Within r²SCAN, SbGa2NAs2 (Imm2) (remark: without LO-TO splitting) is found to have a highest phonon wavenumber at q = 0 (without LO–TO splitting) of 380 cm⁻¹.
Within optB88-vdW, SC16 GaAs (Pa-3, no. 205) (remark: doubtful: it includes the strain energy of another functional's geometry) is found to have a ΔEf of -0.20 eV/atom. Measurements on GaAs (F-43m) find a formation enthalpy of -17 kcal/mol (298 K).
Within MACE-MPA-0 (machine-learned potential), tetragonal Li2BeSnTe4 (I-4, no. 82) is found to have a ΔEf of -0.57 eV/atom.
Within OFR2, tetragonal ordered Mg0.5Hg0.5C2N2S2 (I-4, no. 82) (remark: doubtful: it relaxed to a cell whose proportions differ from the given one's by over 8%) is found to have a computed lowest direct band-gap energy E_dir of 2.659 eV.
Within r²SCAN, cubic Cs2LiTlCl6 (Fm-3m, no. 225) is found to have an atomic volume of 28.3 A^3/atom.
orthorhombic ordered Hg0.25Cd0.75O (Pmmm, no. 47) (uniaxial [010] strain of +1.5%) was studied in GGA-PBEsol, where its lowest Γ-point phonon frequency excluding acoustic modes (imaginary reported as negative) equals 72.22 cm⁻¹.
orthorhombic WPd2 (Immm, no. 71) ((001) in-plane biaxial strain of +3%) was studied in optB88-vdW, where its N(E) within ~0.2 eV of EF equals 0.627 states/eV per atom, its average vF equals 4.880 10⁵ m/s, its energy relative to the unstrained structure equals 37.13 meV per atom and its mean in-plane normal stress in the tension-positive convention equals 12.36 GPa.
hexagonal SrPt2Au3 (P6/mmm, no. 191) was studied in BEEF-vdW, where its lowest Γ-point phonon frequency excluding acoustic modes (imaginary reported as negative) equals 38.33 cm⁻¹.
Within PBE0, SrCaAl2Si2O8F2 (C2) (-0.75% biaxial strain in the (010) plane) is found to have a computed lowest direct band-gap energy E_dir of 7.969 eV.
trigonal ordered Sc0.5In0.5N (P-3m1, no. 164) was studied in r²SCAN, where its atomic volume equals 12.1 A^3/atom.
Within DD-r²SCANH, tetragonal Sr2MnSnO6 (I4/m, no. 87) ((001) in-plane biaxial strain of -1.2%) is found to have a total magnetic moment per atom of 0.30 μ_B/atom.
Within r²SCAN, Zr5Ru3 (P4/mmm) (remark: without LO-TO splitting) is found to have a highest phonon wavenumber at q = 0 (without LO–TO splitting) of 250 cm⁻¹.
tetragonal PbPO2Br (I4mm, no. 107) was studied in GGA-PBEsol, where its lowest Γ-point phonon frequency excluding acoustic modes (imaginary reported as negative) equals -530.0 cm⁻¹, its average high-frequency dielectric constant equals 9.298 and its static refractive index n(0) averaged over directions equals 3.049.
W2SnS3Se3 (Cm) was studied in PET-OMAD-S+D3(BJ) (machine-learned potential), where its lowest Γ-point phonon frequency excluding acoustic modes (imaginary reported as negative) equals 67.90 cm⁻¹.
Within r²SCAN, hexagonal Y3AgAl5 (P-62m, no. 189) is found to have a ΔEf of -0.54 eV/atom.
Within HISS, rhombohedral ordered In0.5Al0.5P0.75Sb0.25 (R3m, no. 160) is found to have a computed bandgap energy of 1.61 eV.